Simulation summary

DFT-r2SCAN predicts that Au on Ge's site at the Lomer edge dislocation in Ge (Fd-3m) (Burgers vector 1/2⟨110⟩, line along ⟨110⟩, glide plane (001), core structure: 5/7 ring, one defect per 16.1 Å of line) (remark: the crystal between the cell's cores is strongly sheared) has a distance from Au to its nearest atom (in the bulk, charge +1) of 2.46 Å and a Löwdin charge of Au (in the bulk, charge +1) of 0.70 e.

DFT-r2SCAN predicts that a triply Ge-backbonded Ge dangling-bond defect with additional H close to where GeO2 meets the (001) face of germanium (in the germanium, 0.8 Å away from interface 1) (remark: one site in one model; this method missed its lab check) has a Ge-H bond length (charge state 0) of 1.527 Å, a harmonic Ge-H stretch wavenumber (charge state 0) of 2117 cm-1, an anharmonic Ge-H stretch wavenumber (charge state 0) of 2045 cm-1, a harmonic Ge-D stretch wavenumber (charge state 0) of 1507 cm-1 and an anharmonic Ge-D stretch wavenumber (charge state 0) of 1471 cm-1.

RPBE//rev-vdW-DF2 predicts that the reaction N2O* → N2* + O* on Rh(111) precovered with 1.3 hfac per nm² (1.57 nm² cell, hfac: hexafluoroacetylacetonate) (remark: the reactant is unbound in this method, so this means little) has an activation barrier from the adsorbed reactant of 0.10 eV.

PBEsol on r²SCAN geometries gives cadmium diffusion by exchange with a vacancy in dinickel silicide (Pnma, no. 62) (replacing nickel, paired with a nickel vacancy, b the shortest and c the longest axis) (remark: the same calculation in r2SCAN missed its lab check) an activation energy of diffusion at a fixed vacancy concentration of 1.11 eV.

B3LYP-D4/C-PCM with no outer waters predicts that the [Co(C7H5O2)(H2O)5]⁺ cation in water (octahedral, quartet, ligand bound by 1 carboxyl O; ligand, in any protonation state: benzoate) has a highest harmonic wavenumber of 3828 cm-1.

DFT-PBEsol gives polar orthorhombic (Pca21) ZrO2 with N on 3.12% of the anion sites and compensating vacancies on 1.56% of the O sites ((001) film at +2% biaxial strain, Zr32O61N2 cell, uniform polarization reversal with oxygen crossing the cation planes, through Pbcm) (remark: not checked against measurements) a switching barrier of 154.8 meV per formula unit, an energy of the reversed state relative to the start, with the dopants left in place of 15.6 meV per formula unit and a spontaneous polarization (half the charge switched along c) of 68.7 μC/cm².

r²SCAN on HSE06 geometries gives Mg on Ti's site next to a vacancy of O in tetragonal SrTiO3 (I4/mcm) (charge +1, spin 1/2, on the O site with 4 Sr and 2 Ti at a mean 2.49 Å, about C1 symmetry, nucleus: O with 2 Ti at 1.95 to 2.23 Å and 3 Sr at 2.63 to 2.89 Å, with the most spin, mean of 2 alike) (remark: this charge is never the stable one; some of the distortion may be the host's own) a quadrupole coupling eQVzz/h of ¹⁷O of -6.13 MHz and a net spin on the atom (in its Voronoi cell) of 0.423 electrons.

DFT-r2SCAN gives an Sb atom dissolved interstitially in amorphous La2O3 (net charge -1, mean of per-cell minimum-energy sites) (remark: this method missed its lab check; a learned potential made the glass) a distance from Sb to its nearest atom of 2.14 Å.